When gaseous [Be(NEt2)2]2 is calculated with PBE0-D3(BJ), the shortest Be–N bond distance between the central atom and a ligand is 1.538 Å, the longest center-to-ligand Be-N distance is 1.703 Å, the IAO atomic charge at the Be center is 1.54 e, the net atomic charge of the central beryllium atom by Bader partitioning is 1.69 e and the intramolecular distance between the two central atoms is 2.202 Å.